DFT results

[LDA] hcp Cs, (0001)-oriented surface, 8.8-Å-thick slab: surface formation energy = 0.08 J m⁻²
[PBEsol] nisbite (NiSb2), (010)-oriented surface, 9.6-Å-thick slab (remark: doubtful: it includes the strain energy of another functional's geometry): surface formation energy = 0.91 J m⁻²
[Stillinger-Weber (force field)] zinc-blende ZnSe in F-43m, (110) surface, 6.0 Å film: surface formation energy = 0.95 J m⁻² [experiment: surface energy = 0.6 J/m² ((110) face, fracture energy, fracture experiments)]
[PBE+D3(BJ)] CuSe2 in Pnnm, (010)-oriented surface, 12.5-Å-thick slab (remark: doubtful: it includes the strain energy of another functional's geometry): surface formation energy = 0.55 J m⁻²
[PBEsol] ZnSnSeTe in R3m, (11-20)-oriented surface, 10.2-Å-thick slab: surface formation energy = 0.19 J m⁻²
[PBEsol] MgCaS2 in R-3m, (11-20)-oriented surface, 3.8-Å-thick slab: surface formation energy = 0.73 J m⁻²
[r2SCAN+rVV10] Cu4Ni in C2/m, (001)-oriented surface, 10.9-Å-thick slab (remark: doubtful: it includes the strain energy of another functional's geometry): surface formation energy = 2.07 J m⁻²
[LDA] Zr2Si in I4/mcm, (101)-oriented surface, 8.2-Å-thick slab (remark: doubtful: it includes the strain energy of another functional's geometry): surface formation energy = 2.38 J m⁻²
[vdW-DF] 3C-Ag, (001)-oriented surface, 10.1-Å-thick slab: surface formation energy = 0.82 J m⁻² [experiment: Ag (Fm-3m): mean surface energy = 1.14 J/m²]
[LDA] B6P in R-3m, (0001) surface, 7.9 Å film: surface formation energy = 3.18 J m⁻²
[PBEsol] CeS in Fm-3m, (110)-oriented surface, 9.9-Å-thick slab: surface formation energy = 1.43 J m⁻²
[PET-OMAD-S (machine-learned potential)] gudmundite (FeSbS), (010)-oriented surface, 8.8-Å-thick slab: surface formation energy = 1.01 J m⁻²